- ordered RbNaAuSb<sub>0.5</sub>P<sub>0.5</sub> (space group Pm): r2SCAN meta-GGA E<sub>form</sub> -0.55 eV/atom
- ordered In<sub>0.625</sub>Al<sub>0.375</sub>P<sub>0.5</sub>Sb<sub>0.5</sub> (space group R3m): r2SCAN meta-GGA E<sub>form</sub> -0.30 eV/atom